Q: What does r2SCAN give for tetragonal Ba2SiP4 [I-42d]?
A: The ρ_calc is 3.88 g/cc, the energy above the convex hull of competing phases is -26 meV/atom and the E_coh is 4.14 eV atom⁻¹.

Q: What does r2SCAN+rVV10 give for orthorhombic CsCuHfTe2S [Cmcm]?
A: The ρ_calc is 6.48 g/cc, the energy above the convex hull of competing phases is 32 meV/atom and the E_coh is 4.37 eV atom⁻¹.

Q: What does PBEsol give for monoclinic Cr2TaWO8 [P2]?
A: The ρ_calc is 7.88 g/cc and the total density of states (TDOS) at E_F is 0.24 per eV per atom.

Task: estimate the r2SCAN result for hexagonal NiTa3S6 [P6_322].
Answer: ρ_calc 7.61 g/cc, energy above the convex hull of competing phases -10 meV/atom, E_coh 5.78 eV atom⁻¹ and total density of states (TDOS) at E_F 0.25 per eV per atom

Q: What does PBE give for GdPt3 [Pm-3m]?
A: The ρ_calc is 17.31 g/cc, the energy above the convex hull of competing phases is -34 meV/atom, the E_coh is 6.02 eV atom⁻¹ and the total density of states (TDOS) at E_F is 0.77 per eV per atom.

Task: estimate the PBE result for orthorhombic Zr3Si2B4 [Immm].
Answer: ρ_calc 5.35 g/cc, E_coh 6.56 eV atom⁻¹ and total density of states (TDOS) at E_F 0.29 per eV per atom

Q: What does r2SCAN give for tetragonal Pb2Hg4CdF10 [P4/nmm]?
A: The ρ_calc is 8.56 g/cc, the energy above the convex hull of competing phases is 30 meV/atom and the E_coh is 2.97 eV atom⁻¹.

Q: What does r2SCAN+D3 give for tetragonal NaOH [I4_1md]?
A: The ρ_calc is 2.41 g/cc and the energy above the convex hull of competing phases is 51 meV/atom.
Measurements on NaOH (Cmcm) find a density of 2.03 g/cm³.